Computed values

With DFT (r2SCAN), we obtain for Sn$_4$Ti$_3$Y$_2$ (space group Pnma) a net magnetic moment μ of 0.3 μ_B/atom.
With r²SCAN+U, we obtain for PuCa$_2$TlCl$_8$ (space group P2/m) a net magnetic moment μ of 0.4 μ_B/atom.
With DFT (r2SCAN), we obtain for K$_2$SrCuN$_6$O$_{12}$ (space group Fmmm) a net magnetic moment μ of 0.0 μ_B/atom.
With DFT (r2SCAN), we obtain for RuSrO$_4$F (space group C2/m) a net magnetic moment μ of 0.0 μ_B/atom.
Calculations on Ca$_3$Sr$_2$Ge$_4$ (space group P2$_1$/c) with DFT (r2SCAN) yield a net magnetic moment μ of 0.1 μ_B/atom.
Calculations on CrZnBi$_2$O$_6$ (space group Cm) with r²SCAN+U yield a net magnetic moment μ of 0.0 μ_B/atom.
Calculations on InZn$_2$Rh$_4$Fe (space group P4/mmm) with DFT (r2SCAN) yield a net magnetic moment μ of 0.6 μ_B/atom.
With DFT (r2SCAN), we obtain for Sc8Fe2Pd (space group C2/m) a net magnetic moment μ of 0.0 μ_B/atom.
Calculations on FeHf$_6$Ge$_2$ (space group P$\bar{6}$2m) with DFT (r2SCAN) yield a net magnetic moment μ of 0.3 μ_B/atom.
With DFT (r2SCAN), we obtain for Rh2MnIn (space group P4/mmm) a net magnetic moment μ of 1.2 μ_B/atom.
Calculations on Mo$_5$Fe$_3$Mg$_2$Sr$_{10}$O$_{30}$ (space group P$\bar{1}$) with r²SCAN+U yield a net magnetic moment μ of 0.0 μ_B/atom.
Calculations on SnCrMg$_{30}$O$_{32}$ (space group P4/mmm) with r²SCAN+U yield a net magnetic moment μ of 0.0 μ_B/atom.